Calculated properties

Q: What does DFT-PBEsol give for tetragonal CoMn4NiPd2 (space group I4/mmm)?
A: The K_0 is 170 GPa.

Task: estimate the DFT (LDA) result for a neutral Zn-on-Ag antisite (site 1 of 7) in AuAg14Zn (space group Amm2) (32-atom cell).
Answer: N(E) within ~0.4 eV of E_F 0.259 states/eV per atom

Task: estimate the DFT-r2SCAN result for a neutral Zn monovacancy (site 2 of 3) in monoclinic AsCl3Zn3 (space group Pm) (periodic cell with 28 atoms).
Answer: average outward breathing displacement of the defect's nearest neighbours -0.247 Å and largest displacement magnitude among host-lattice atoms 1.613 Å

Task: estimate the DFT-PBEsol result for the double perovskite La2LiO6Re (010) surface (5.7 Å thick).
Answer: electron affinity χ 3.97 eV

Task: estimate the DFT-HSE06 result for the orthorhombic AgIn2SbTe2 (100) surface (space group Cmc2_1) (13.7 Å thick).
Answer: electron affinity χ 3.92 eV

Task: estimate the OFR2 result for neutral antisite Pt on the Ir sublattice in hexagonal In3Ir2Mg3Pt (space group P-62m) (periodic cell with 27 atoms).
Answer: N(E) within ~0.4 eV of E_F 0.421 states/eV per atom

Task: estimate the DFT-r2SCAN result for monoclinic Cu2HgPbS3Se (space group Cm).
Answer: length of lattice vector a 8.036 Å, b 8.075 Å, c 6.946 Å, calculated density 6.406 g/cc, avg. NN distance r_NN 2.382 Å and mean separation ⟨d⟩ between lead and its 4 closest neighbors 2.634 Å

Q: What does DFT-r2SCAN give for tetragonal CoGe2 (space group I4/mcm)?
A: The N(E) within ~0.2 eV of E_F is 0.395 states/eV per atom.

Task: estimate the DFT-PBEsol result for the (110) surface of Ru2Al3 (space group I4/mmm) (4.3 Å film).
Answer: surface energy γ 2.33 J/m^2

Task: estimate the DFT-PBEsol result for monoclinic CoGe2ScZr (space group C2/m).
Answer: K_0 140 GPa

Task: estimate the DFT-r2SCAN result for a neutral H interstitial in HgPbO3 (space group R-3) (40-atom cell).
Answer: largest displacement magnitude among host-lattice atoms 0.306 Å

Q: What does r2SCAN+SOC give for triclinic As3CdIn7P4Sb (space group P1) (well-separated dopants) (remark: doubtful: it includes the strain energy of another functional's geometry)?
A: The pair interaction energy (negative = attractive) is 0.343 eV.

Task: estimate the DFT-HSE06 result for a Sc substitutional on Nb in rhombohedral Cr3FeNb2 (space group R-3m) (substitution level 1/8).
Answer: N(E) within ~0.4 eV of E_F 0.390 states/eV per atom, DOS spin polarization near E_F 21.41 %, total magnetization of the cell 16.28 μ_B and maximum local spin moment 3.024 μ_B

Task: estimate the DFT-r2SCAN result for neutral antisite Si on the Ir sublattice in tetragonal IrSi3Th (space group I4mm) (vs. pure elements, 25 atoms/cell).
Answer: E_f 4.40 eV

Q: What does DFT-r2SCAN give for the monoclinic CuSbSe3Sn (110) surface (space group P2_1/m) (10.7 Å thick)?
A: The ionization potential (IP) is 4.83 eV.

Q: What does r2SCAN+D3(BJ) give for a neutral Rb monovacancy (4-fold site) in tetragonal O4PtRb3 (space group I4/mmm) (periodic cell with 32 atoms)?
A: The N(E) within ~0.4 eV of E_F is 0.975 states/eV per atom.

Task: estimate the DFT-HSE06 result for the monoclinic Al4As3InSb2 (100) surface (space group C2) (9.4 Å thick).
Answer: avg. NN distance r_NN 2.542 Å, film thickness measured between the outermost atomic centers 8.383 Å and separation of the closest pair of atoms 2.442 Å

Task: estimate the DFT-HSE06 result for a neutral He interstitial in Ca5Ga2Al (space group Fmmm) (32-atom cell).
Answer: N(E) within ~0.4 eV of E_F 0.523 states/eV per atom

Q: What does DFT-HSE06 give for a Co substitutional on Fe in tetragonal FeScSi (space group P4/nmm) (substitution level 1/8)?
A: The N(E) within ~0.4 eV of E_F is 0.443 states/eV per atom.

Task: estimate the DFT-HSE06 result for an Ag substitutional on Ca in kutnahorite (C2CaMnO6) (substitution level 1/4) (remark: doubtful: it includes the strain energy of another functional's geometry).
Answer: energy of substitution 7.90 eV

Q: What does BLYP give for a Rb substitutional on Cs (site 1 of 2) in rhombohedral Cs3F6Rh (space group R-3) (substitution level 1/9)?
A: The energy of substitution is -0.05 eV.

Task: estimate the DFT-r2SCAN result for the monoclinic CuGeHf2 (010) surface (space group P2_1/m) (7.5 Å thick).
Answer: N(E) within ~0.2 eV of E_F 0.626 states/eV per atom

Q: What does MACE-MPA-0 (machine-learned potential) give for a neutral C monovacancy (next to 6 Nb) in trigonal CHfInNb (space group P-3m1) (vs. pure elements, 32 atoms/cell)?
A: The E_f is 2.55 eV.

Task: estimate the DFT-PBEsol result for the (010) surface of In3NAsSb (space group Cm) (6.1 Å film).
Answer: electron affinity χ 4.33 eV

Task: estimate the AM05 result for W substituting for Nb in Ta5NbRh2 (space group P-4m2) (1 in 4).
Answer: N(E) within ~0.4 eV of E_F 0.746 states/eV per atom

Task: estimate the DFT-HSE06 result for Cu substituting for Si in Zn2SiO4 (space group I-42d) (1 in 4).
Answer: calculated maximum gap around the Fermi energy 2.253 eV, calculated energy separation between the highest filled and lowest empty states 1.539 eV, total magnetization of the cell 3 μ_B and maximum local spin moment 1.053 μ_B
Measurements on undoped Zn2SiO4 (willemite, R-3) find a band gap of 5.4 eV.

Task: estimate the DFT-r2SCAN result for a Cu substitutional on Fe in trigonal Ba3CaFe2O9 (space group P-3m1) (substitution level 1/6).
Answer: length of lattice vector a 5.682 Å, c 7.056 Å, average nearest-neighbor distance at the 6-coordinate dopant site 1.934 Å and relative change in volume per atom 0.243 %

Q: What does DFT-r2SCAN give for a neutral N vacancy (next to 3 Mg, 2 Nb and 1 Zr) in Mg4ZrNb3N8 (space group R-3m) (32-atom cell, from the pure elements)?
A: The E_f is 3.40 eV.

Task: estimate the DFT (LDA) result for Ba substituting for Ca in CaCu3S3 (space group R-3) (1 in 8) (remark: doubtful: it includes the strain energy of another functional's geometry).
Answer: energy of substitution 0.68 eV

Task: estimate the DFT-PBEsol result for the tetragonal BCuO2 (110) surface (space group I-42d) (9.1 Å thick).
Answer: electron affinity χ 3.76 eV

Q: What does DFT-PBEsol give for a Sn substitutional on vanadium in tetragonal O5TaV (space group P4/nmm) (substitution level 1/4)?
A: The energy of substitution is 5.52 eV.

Task: estimate the optB88-vdW result for cubic AgLaMg2 (space group F-43m).
Answer: N(E) within ~0.4 eV of E_F 0.609 states/eV per atom